Ni-Al compound NiAl (Pm$\bar{3}$m, no. 221), freestanding [110]-oriented nanowire, 1.46 nm in diameter,, 58 atoms per repeat, as Al29Ni29, 300 K, current along the wire by r²SCAN (remark: not checked against measurements; a slightly lower magnetic state may exist) => ballistic conductance 12.9 G₀, ballistic conductance per unit cross-sectional area 0.597 ×10¹⁵ S/m², ballistic conductance per unit area relative to bulk 0.581, electrical conductivity normalized to the bulk value for the same constant relaxation time 0.348
molybdenum phosphide (MoP) (P$\bar{6}$m2, no. 187), freestanding [10$\bar{1}$0]-oriented nanowire, 0.92 nm in diameter,, 26 atoms per repeat, as Mo13P13, 300 K, current along the wire by RPBE on rescaled r²SCAN geometries (remark: not checked against measurements; functionals differ widely on its moments) => ballistic conductance 2.17 G₀, ballistic conductance per unit cross-sectional area 0.249 ×10¹⁵ S/m², ballistic conductance per unit area relative to bulk 0.417, electrical conductivity normalized to the bulk value for the same constant relaxation time 0.127, ballistic conductance fraction max(G↑, G↓)/(G↑ + G↓) 50 %
Al (Fm-3m), free-standing 2.11 nm diameter [100] nanowire, 88 atoms per repeat, 300 K, current along the wire by r²SCAN (remark: not checked against measurements; the k-mesh may miscount a channel) => ballistic conductance 47.4 G₀, ballistic conductance per unit cross-sectional area 1.05 ×10¹⁵ S/m², ballistic conductance per unit area relative to bulk 0.711, electrical conductivity normalized to the bulk value for the same constant relaxation time 0.543
iridium silicide (IrSi) (Pnma, no. 62), freestanding [100]-oriented nanowire, 0.95 nm in diameter,, 28 atoms per repeat, as Ir14Si14, 300 K, current along the wire by r²SCAN (remark: not checked against measurements) => ballistic conductance 2.20 G₀, ballistic conductance per unit cross-sectional area 0.238 ×10¹⁵ S/m², ballistic conductance per unit area relative to bulk 1.26, electrical conductivity normalized to the bulk value for the same constant relaxation time 0.955
Ag (Fm$\bar{3}$m, no. 225), freestanding [110]-oriented nanowire, 0.48 nm in diameter,, 3 atoms per repeat, 300 K, current along the wire by RPBE on rescaled r²SCAN geometries (remark: not checked against measurements) => ballistic conductance 3.00 G₀, ballistic conductance per unit cross-sectional area 1.24 ×10¹⁵ S/m², ballistic conductance per unit area relative to bulk 1.43, electrical conductivity normalized to the bulk value for the same constant relaxation time 1.08
Rh (Fm$\bar{3}$m, no. 225), freestanding [110]-oriented nanowire, 0.81 nm in diameter,, 10 atoms per repeat, 300 K, current along the wire by RPBE on rescaled r²SCAN geometries (remark: not checked against measurements; functionals differ widely on its moments) => ballistic conductance at E − E$_{F}$ = -0.2 eV 12.4 G₀, ballistic conductance at E − E$_{F}$ = -0.1 eV 11.3 G₀, ballistic conductance at E − E$_{F}$ = +0.1 eV 10.0 G₀, ballistic conductance at E − E$_{F}$ = +0.2 eV 10.5 G₀
TiSi (Pnma), free-standing 0.48 nm diameter [001] nanowire, 6 atoms per repeat, as Ti3Si3, 300 K, current along the wire by RPBE on rescaled r²SCAN geometries (remark: not checked against measurements; partly reconstructed from the ideal cut; functionals differ widely on its moments; very sensitive to the Fermi level) => ballistic conductance 1.15 G₀, ballistic conductance per unit cross-sectional area 0.493 ×10¹⁵ S/m², ballistic conductance per unit area relative to bulk 2.10, electrical conductivity normalized to the bulk value for the same constant relaxation time 2.36, ratio of majority-spin to total ballistic conductance 46 %
Pt (Fm$\bar{3}$m, no. 225), freestanding [110]-oriented nanowire, 0.74 nm in diameter,, 8 atoms per repeat, 300 K, current along the wire by RPBE on rescaled PBEsol geometries (remark: not checked against measurements; functionals differ widely on its moments) => ballistic conductance at E − E$_{F}$ = -0.2 eV 9.26 G₀, ballistic conductance at E − E$_{F}$ = -0.1 eV 9.05 G₀, ballistic conductance at E − E$_{F}$ = +0.1 eV 6.90 G₀, ballistic conductance at E − E$_{F}$ = +0.2 eV 6.89 G₀
Ru-Al compound RuAl (Pm$\bar{3}$m, no. 221), freestanding [111]-oriented nanowire, 0.57 nm in diameter,, 10 atoms per repeat, as Al5Ru5, 300 K, current along the wire by RPBE on rescaled r²SCAN geometries (remark: not checked against measurements) => ballistic conductance at E − E$_{F}$ = -0.2 eV 2.15 G₀, ballistic conductance at E − E$_{F}$ = -0.1 eV 2.21 G₀, ballistic conductance at E − E$_{F}$ = +0.1 eV 1.65 G₀, ballistic conductance at E − E$_{F}$ = +0.2 eV 3.10 G₀
niobium silicide (NbSi$_{2}$) (P6$_{2}$22, no. 180), freestanding [2$\bar{1}$$\bar{1}$0]-oriented nanowire, 0.48 nm in diameter,, 6 atoms per repeat, as Nb2Si4, 300 K, current along the wire by r²SCAN (remark: not checked against measurements; partly reconstructed from the ideal cut) => ballistic conductance at E − E$_{F}$ = -0.2 eV 0.982 G₀, ballistic conductance at E − E$_{F}$ = -0.1 eV 0.548 G₀, ballistic conductance at E − E$_{F}$ = +0.1 eV 0.451 G₀, ballistic conductance at E − E$_{F}$ = +0.2 eV 2.70 G₀
Al3Sc (Pm-3m), free-standing 0.61 nm diameter [111] nanowire, 12 atoms per repeat, as Al9Sc3, 300 K, current along the wire by RPBE on rescaled r²SCAN geometries (remark: not checked against measurements; functionals differ widely on its moments) => ballistic conductance 1.84 G₀, ballistic conductance per unit cross-sectional area 0.480 ×10¹⁵ S/m², ballistic conductance per unit area relative to bulk 0.897, electrical conductivity normalized to the bulk value for the same constant relaxation time 0.450, ratio of majority-spin to total ballistic conductance 30 %
niobium arsenide (NbAs) (I4$_{1}$md, no. 109), freestanding [100]-oriented nanowire, 0.62 nm in diameter,, 6 atoms per repeat, as Nb3As3, 300 K, current along the wire by PBEsol + non-self-consistent spin-orbit coupling on rescaled r²SCAN geometries (remark: not checked against measurements) => ballistic conductance at E − E$_{F}$ = -0.2 eV 4.96 G₀, ballistic conductance at E − E$_{F}$ = -0.1 eV 4.65 G₀, ballistic conductance at E − E$_{F}$ = +0.1 eV 4.96 G₀, ballistic conductance at E − E$_{F}$ = +0.2 eV 4.52 G₀
Co (P6$_{3}$/mmc, no. 194), freestanding [2$\bar{1}$$\bar{1}$0]-oriented nanowire, 0.61 nm in diameter,, 7 atoms per repeat, 300 K, current along the wire by GGA-PBEsol (remark: not checked against measurements; a lower magnetic state may have been missed) => ballistic conductance at E − E$_{F}$ = -0.2 eV 6.12 G₀, ballistic conductance at E − E$_{F}$ = -0.1 eV 6.69 G₀, ballistic conductance at E − E$_{F}$ = +0.1 eV 6.77 G₀, ballistic conductance at E − E$_{F}$ = +0.2 eV 6.42 G₀
CoAl (Pm-3m), free-standing 0.93 nm diameter [110] nanowire, 24 atoms per repeat, as Al12Co12, 300 K, current along the wire by r²SCAN on rescaled PBEsol geometries (remark: not checked against measurements) => ballistic conductance 4.75 G₀, ballistic conductance per unit cross-sectional area 0.545 ×10¹⁵ S/m², ballistic conductance per unit area relative to bulk 1.44, electrical conductivity normalized to the bulk value for the same constant relaxation time 1.18, ratio of majority-spin to total ballistic conductance 54 %
TiSi2 (Fddd), free-standing 0.58 nm diameter [100] nanowire, with a the shortest axis and c the longest, 9 atoms per repeat, as Ti3Si6, 300 K, current along the wire by PBEsol on rescaled r²SCAN geometries (remark: not checked against measurements; partly reconstructed from the ideal cut) => ballistic conductance at E − E$_{F}$ = -0.2 eV 0.882 G₀, ballistic conductance at E − E$_{F}$ = -0.1 eV 0.928 G₀, ballistic conductance at E − E$_{F}$ = +0.1 eV 1.38 G₀, ballistic conductance at E − E$_{F}$ = +0.2 eV 1.64 G₀
NiSi (Pnma), free-standing 0.47 nm diameter [001] nanowire, 8 atoms per repeat, as Ni4Si4, 300 K, current along the wire by r²SCAN (remark: not checked against measurements; magnetic here, unlike the bulk, perhaps spuriously) => ballistic conductance 2.00 G₀, ballistic conductance per unit cross-sectional area 0.907 ×10¹⁵ S/m², ballistic conductance per unit area relative to bulk 1.81, electrical conductivity normalized to the bulk value for the same constant relaxation time 1.47, ratio of majority-spin to total ballistic conductance 50 %
Cu-Al compound CuAl$_{2}$ (I4/mcm, no. 140), freestanding [110]-oriented nanowire, 1.35 nm in diameter,, 84 atoms per repeat, as Al56Cu28, 300 K, current along the wire by RPBE on rescaled r²SCAN geometries (remark: not checked against measurements; the k-mesh may miscount a channel) => ballistic conductance at E − E$_{F}$ = -0.2 eV 7.57 G₀, ballistic conductance at E − E$_{F}$ = -0.1 eV 7.54 G₀, ballistic conductance at E − E$_{F}$ = +0.1 eV 9.01 G₀, ballistic conductance at E − E$_{F}$ = +0.2 eV 7.63 G₀
tungsten silicide (WSi$_{2}$) (I4/mmm, no. 139), freestanding [001]-oriented nanowire, 0.63 nm in diameter,, 18 atoms per repeat, as W6Si12, 300 K, current along the wire by PBEsol + non-self-consistent spin-orbit coupling on rescaled r²SCAN geometries (remark: not checked against measurements) => ballistic conductance 3.05 G₀, ballistic conductance per unit cross-sectional area 0.764 ×10¹⁵ S/m², ballistic conductance per unit area relative to bulk 5.17, electrical conductivity normalized to the bulk value for the same constant relaxation time 2.32
Ta (Im-3m), free-standing 0.83 nm diameter [110] nanowire, 14 atoms per repeat, 300 K, current along the wire by RPBE on rescaled r²SCAN geometries (remark: not checked against measurements; functionals differ widely on its moments) => ballistic conductance at E − E$_{F}$ = -0.2 eV 5.71 G₀, ballistic conductance at E − E$_{F}$ = -0.1 eV 5.27 G₀, ballistic conductance at E − E$_{F}$ = +0.1 eV 6.11 G₀, ballistic conductance at E − E$_{F}$ = +0.2 eV 6.81 G₀
Mo (Im-3m), free-standing 1.71 nm diameter [110] nanowire, 65 atoms per repeat, 300 K, current along the wire by r²SCAN (remark: not checked against measurements; the k-mesh may miscount a channel) => ballistic conductance 14.1 G₀, ballistic conductance per unit cross-sectional area 0.479 ×10¹⁵ S/m², ballistic conductance per unit area relative to bulk 0.417, electrical conductivity normalized to the bulk value for the same constant relaxation time 0.141
W (Im-3m), free-standing 1.7 nm diameter [100] nanowire, 45 atoms per repeat, 300 K, current along the wire by PBEsol on rescaled r²SCAN geometries (remark: not checked against measurements; the k-mesh may miscount a channel) => ballistic conductance 28.2 G₀, ballistic conductance per unit cross-sectional area 0.975 ×10¹⁵ S/m², ballistic conductance per unit area relative to bulk 0.985, electrical conductivity normalized to the bulk value for the same constant relaxation time 0.540
Ru (P63/mmc), free-standing 0.86 nm diameter [10-10] nanowire, 20 atoms per repeat, 300 K, current along the wire by PBEsol on rescaled r²SCAN geometries (remark: not checked against measurements; functionals differ widely on its moments) => ballistic conductance at E − E$_{F}$ = -0.2 eV 5.84 G₀, ballistic conductance at E − E$_{F}$ = -0.1 eV 6.18 G₀, ballistic conductance at E − E$_{F}$ = +0.1 eV 6.84 G₀, ballistic conductance at E − E$_{F}$ = +0.2 eV 6.34 G₀
Ir-Al compound IrAl (Pm$\bar{3}$m, no. 221), freestanding [100]-oriented nanowire, 0.83 nm in diameter,, 12 atoms per repeat, as Al6Ir6, 300 K, current along the wire by RPBE on rescaled r²SCAN geometries (remark: not checked against measurements) => ballistic conductance 6.93 G₀, ballistic conductance per unit cross-sectional area 0.974 ×10¹⁵ S/m², ballistic conductance per unit area relative to bulk 2.82, electrical conductivity normalized to the bulk value for the same constant relaxation time 2.38
molybdenum silicide (MoSi$_{2}$) (I4/mmm, no. 139), freestanding [001]-oriented nanowire, 1.02 nm in diameter,, 48 atoms per repeat, as Mo16Si32, 300 K, current along the wire by r²SCAN (remark: not checked against measurements; the k-mesh may miscount a channel) => ballistic conductance at E − E$_{F}$ = -0.2 eV 7.48 G₀, ballistic conductance at E − E$_{F}$ = -0.1 eV 5.87 G₀, ballistic conductance at E − E$_{F}$ = +0.1 eV 4.36 G₀, ballistic conductance at E − E$_{F}$ = +0.2 eV 3.42 G₀
CoSi (P213), free-standing 0.59 nm diameter [111] nanowire, 20 atoms per repeat, as Co10Si10, 300 K, current along the wire by r²SCAN (remark: not checked against measurements; a lower magnetic state may have been missed; magnetic here, unlike the bulk, perhaps spuriously) => ballistic conductance 1.12 G₀, ballistic conductance per unit cross-sectional area 0.312 ×10¹⁵ S/m², ballistic conductance per unit area relative to bulk 4.63, electrical conductivity normalized to the bulk value for the same constant relaxation time 7.89, ratio of majority-spin to total ballistic conductance 1.0 %
TiN (Fm-3m), free-standing 0.94 nm diameter [111] nanowire, 54 atoms per repeat, as Ti27N27, 300 K, current along the wire by r²SCAN (remark: not checked against measurements; magnetic here, unlike the bulk, perhaps spuriously; functionals differ widely on its moments; the k-mesh may miscount a channel) => ballistic conductance at E − E$_{F}$ = -0.2 eV 3.39 G₀, ballistic conductance at E − E$_{F}$ = -0.1 eV 2.29 G₀, ballistic conductance at E − E$_{F}$ = +0.1 eV 2.02 G₀, ballistic conductance at E − E$_{F}$ = +0.2 eV 2.56 G₀
tantalum nitride (TaN) (P$\bar{6}$m2, no. 187), freestanding [0001]-oriented nanowire, 0.62 nm in diameter,, 8 atoms per repeat, as Ta4N4, 300 K, current along the wire by PBEsol on rescaled r²SCAN geometries (remark: not checked against measurements; partly reconstructed from the ideal cut) => ballistic conductance 2.47 G₀, ballistic conductance per unit cross-sectional area 0.646 ×10¹⁵ S/m², ballistic conductance per unit area relative to bulk 20.2, electrical conductivity normalized to the bulk value for the same constant relaxation time 36.0, ballistic conductance fraction max(G↑, G↓)/(G↑ + G↓) 50 %
zirconium nitride (ZrN) (Fm$\bar{3}$m, no. 225), freestanding [111]-oriented nanowire, 0.44 nm in diameter,, 10 atoms per repeat, as Zr5N5, 300 K, current along the wire by r²SCAN (remark: not checked against measurements; magnetic here, unlike the bulk, perhaps spuriously; gapped, so only thermal carriers conduct and the value is very unsure) => ballistic conductance 0.000 G₀, ballistic conductance per unit cross-sectional area 0.000 ×10¹⁵ S/m², ballistic conductance per unit area relative to bulk 0.000, electrical conductivity normalized to the bulk value for the same constant relaxation time 0.000
Au (Fm$\bar{3}$m, no. 225), freestanding [100]-oriented nanowire, 0.87 nm in diameter,, 14 atoms per repeat, 300 K, current along the wire by r²SCAN (remark: not checked against measurements; partly reconstructed from the ideal cut) => ballistic conductance at E − E$_{F}$ = -0.2 eV 6.95 G₀, ballistic conductance at E − E$_{F}$ = -0.1 eV 7.88 G₀, ballistic conductance at E − E$_{F}$ = +0.1 eV 7.60 G₀, ballistic conductance at E − E$_{F}$ = +0.2 eV 3.99 G₀
ruthenium silicide (RuSi) (Pm$\bar{3}$m, no. 221), freestanding [100]-oriented nanowire, 0.47 nm in diameter,, 4 atoms per repeat, as Ru2Si2, 300 K, current along the wire by r²SCAN (remark: not checked against measurements) => ballistic conductance at E − E$_{F}$ = -0.2 eV 2.93 G₀, ballistic conductance at E − E$_{F}$ = -0.1 eV 2.26 G₀, ballistic conductance at E − E$_{F}$ = +0.1 eV 2.97 G₀, ballistic conductance at E − E$_{F}$ = +0.2 eV 3.34 G₀
Mo3Al (Pm-3n), free-standing 0.6 nm diameter [111] nanowire, 16 atoms per repeat, as Al4Mo12, 300 K, current along the wire by PBEsol on rescaled r²SCAN geometries (remark: not checked against measurements; functionals differ widely on its moments; its moments gain little, and may vanish with more k-points) => ballistic conductance at E − E$_{F}$ = -0.2 eV 0.946 G₀, ballistic conductance at E − E$_{F}$ = -0.1 eV 0.958 G₀, ballistic conductance at E − E$_{F}$ = +0.1 eV 0.792 G₀, ballistic conductance at E − E$_{F}$ = +0.2 eV 1.04 G₀
palladium silicide (Pd$_{2}$Si) (P$\bar{6}$2m, no. 189), freestanding [0001]-oriented nanowire, 0.45 nm in diameter,, 4 atoms per repeat, as Pd2Si2, 300 K, current along the wire by PBEsol + non-self-consistent spin-orbit coupling on rescaled r²SCAN geometries (remark: not checked against measurements; partly reconstructed from the ideal cut; gapped, so only thermal carriers conduct and the value is very unsure) => ballistic conductance 0.0013 G₀, ballistic conductance per unit cross-sectional area 0.0006 ×10¹⁵ S/m², ballistic conductance per unit area relative to bulk 0.0013, electrical conductivity normalized to the bulk value for the same constant relaxation time 0.0002